Calculated properties

crystal & case & theory & remark & result \\
\hline
O as an interstitial at the interface of NiSi(001) on Si(001) & 1.12×10¹⁴ per cm² & DFT (r2SCAN) & another sort of site lies lower; the contact is strongly strained; an idealized interface; this method failed its lab check & interface segregation energy E$_{seg}$ with respect to bulk Si -0.98 eV; segregation energy from bulk NiSi -3.15 eV; impurity energy in bulk NiSi relative to bulk silicon 2.17 eV \\
substitutional Pt on the Sc site at the Sc$_{3}$Si$_{5}$(11$\bar{2}$0)/Si(001) interface & 1.12×10¹⁴ per cm² & hybrid DFT (HSE06) & another sort of site lies lower; an idealized interface; the same calculation in r2SCAN failed its lab check & segregation energy from bulk Sc$_{3}$Si$_{5}$ -1.01 eV; change in the conduction-band Schottky barrier with dopant segregation (doped − undoped) 0.12 eV \\
substitutional Mg on Ge or Si sites at the Si$_{0.75}$Ge$_{0.25}$/Si(110) interface & 1.19×10¹⁴ per cm² & hybrid DFT (HSE06) & another sort of site lies lower; the alloy is an ordered stand-in & interface segregation energy E$_{seg}$ with respect to bulk Si -0.26 eV; segregation energy from bulk Si$_{0.75}$Ge$_{0.25}$ 0.04 eV; impurity energy in bulk Si$_{0.75}$Ge$_{0.25}$ relative to bulk silicon -0.30 eV \\
Cu on an interstitial site at the C54-TiSi$_{2}$(111)/Si(001) interface & 0.56×10¹⁴ per cm² & DFT (r2SCAN) & another sort of site lies lower; an idealized interface; this method failed its lab check & interface segregation energy E$_{seg}$ with respect to bulk Si -1.65 eV; interface segregation energy relative to bulk C54-TiSi$_{2}$ -1.65 eV; change in the conduction-band Schottky barrier with dopant segregation (doped − undoped) 0.05 eV \\
Fe as an interstitial at the interface of SiO2 on Si(001), rough model & 1.69×10¹⁴ per cm² & hybrid DFT (HSE06) & a nearly equal site gives another shift; an idealized interface; this method failed its lab check & interface segregation energy E$_{seg}$ with respect to bulk Si 0.13 eV; dopant-induced potential step at the SiO$_{2}$/Si interface (positive when SiO$_{2}$ bands rise relative to Si) -0.08 eV \\
Ge in place of Si at the interface of SiO2 on Si(001), graded model & 1.69×10¹⁴ per cm² & hybrid DFT (HSE06) & an idealized interface; this method failed its lab check & interface segregation energy E$_{seg}$ with respect to bulk Si -0.07 eV; dopant-induced potential step at the SiO$_{2}$/Si interface (positive when SiO$_{2}$ bands rise relative to Si) -0.06 eV \\
H (interstitial) at the boundary between the GaAs layer and the underlying Ge(001) & 0.78×10¹⁴ per cm² & DFT (r2SCAN) & another sort of site lies lower & interface segregation energy E$_{seg}$ with respect to bulk Ge -0.17 eV; segregation energy from bulk GaAs -0.52 eV \\
In in place of Si at the interface of SiO2 on Si(001), abrupt model & 1.69×10¹⁴ per cm² & hybrid DFT (HSE06) & an idealized interface; this method failed its lab check & interface segregation energy E$_{seg}$ with respect to bulk Si -0.11 eV \\
germanium replacing silicon at the interface between Y$_{3}$Si$_{5}$(0001) and Si(111) & 0.65×10¹⁴ per cm² & DFT (r2SCAN) & an idealized interface; this method failed its lab check & interface segregation energy E$_{seg}$ with respect to bulk Si -0.15 eV; segregation energy from bulk Y$_{3}$Si$_{5}$ -0.01 eV; change in the conduction-band Schottky barrier with dopant segregation (doped − undoped) 0.00 eV \\
Cl as an interstitial at the interface of HfSi2(010) on Si(001) & 0.42×10¹⁴ per cm² & DFT (r2SCAN) & another sort of site lies lower; the contact is strongly strained; an idealized interface; this method failed its lab check & interface segregation energy E$_{seg}$ with respect to bulk Si -2.65 eV; segregation energy from bulk HfSi$_{2}$ -1.80 eV \\
substitutional Ge on the Ga/In site at the TiN(001)/In$_{0.5}$Ga$_{0.5}$As(001) interface & 1.44×10¹⁴ per cm² & DFT (r2SCAN) & an idealized interface; this method failed its lab check on Si and Ge & segregation energy from bulk In$_{0.5}$Ga$_{0.5}$As -0.41 eV \\
As in place of N at the interface of In0.25Ga0.75N on GaN(0001) & 0.71×10¹⁴ per cm² & DFT (r2SCAN) & - & segregation energy from bulk GaN -0.58 eV; segregation energy from bulk In$_{0.25}$Ga$_{0.75}$N -0.07 eV; band offset shift (In$_{0.25}$Ga$_{0.75}$N − GaN) -0.04 eV \\